Simulation summary

HISS run on ScAlTa2O8 in P2/m, neutral O vacancy (next to 1 Al and 2 Ta), 24-atom cell finished: calculated largest energy gap near the Fermi level = 3.155 eV, calculated E_LUMO − E_HOMO = 1.314 eV
HSE06 run on Ca2ScMoO6 in C2/m, Ta substituting for Mo, 1 in 4 finished: DOS near E_F (about ±0.4 eV) = 0.003 states/eV per atom, total spin moment per cell = 3 μB, max. atomic spin moment m_s = 0.597 μB
r2SCANh run on calcium metavanadate in C2/m, monoclinic, Ge on the O site (Ge_{O}) (site 3 of 3), substituted fraction x = 1/18 (remark: doubtful) finished: calculated largest energy gap near the Fermi level = 1.827 eV
HSE06 run on PtIn2 in Fm-3m, cubic, Sn on the Pt site (Sn_{Pt}), with 25% tin finished: DOS near E_F (about ±0.4 eV) = 0.269 states/eV per atom
HSE06 run on Li6Be3SiGe2 in Imm2, orthorhombic finished: volume per atom = 11.9 Å3/atom
rVV10 run on 1T-vanadium ditelluride, Sb on the vanadium site (Sb_{V}), substituted fraction x = 1/9 finished: DOS near E_F (about ±0.4 eV) = 0.783 states/eV per atom, DOS spin polarization near E_F = 48.01 %, total spin moment per cell = 10.82 μB, max. atomic spin moment m_s = 1.505 μB
r2SCAN run on K2LiScCl6 in I4/m, tetragonal, Cs on the K site (Cs_{K}), substituted fraction x = 1/10 finished: calculated largest energy gap near the Fermi level = 4.329 eV, calculated E_LUMO − E_HOMO = 4.329 eV
HSE06 run on PbSnSSe in R3m, neutral S vacancy (next to 6 Pb), 32-atom cell, from the pure elements (remark: doubtful: it includes the strain energy of another functional's geometry) finished: energy of formation = 1.95 eV
TASK run on MgHfAs2, (11-20) film, about 8 Å thick (on the ordered crystal's own axes), with Bi for the outermost As finished: E_vac − E_F = 3.87 eV
r2SCAN run on In2Ga5Sb7 in P1, triclinic, neutral interstitial Li (Li_{i}), 28 atoms/cell finished: maximum atomic displacement in the host lattice = 0.152 Å
WC run on ScNb2Si2 in P4/mbm, tetragonal finished: DOS near E_F (about ±0.2 eV) = 0.470 states/eV per atom
HSE06 run on Pt7Ga2Sn in I4/mmm (remark: doubtful: it includes the strain energy of another functional's geometry) finished: ΔE_f = -0.58 eV per atom
r2SCAN run on hafnium germanate in P4/nbm, tetragonal finished: average electron effective mass = 1.03 m₀
PET-OMat-S (machine-learned potential) run on LaCr6S8 in R-3, rhombohedral, neutral Cr vacancy (V_{Cr}), 30-atom simulation cell, with respect to the elemental phases finished: energy of formation = 1.62 eV
PBEsol run on TaMoIr4Co2 in Pm, monoclinic finished: volume per atom = 13.5 Å3/atom
HSEsol run on CsK4H5 in C2/m, monoclinic, (100) surface plane, d_slab = 11.7 Å finished: VBM depth below vacuum = 4.37 eV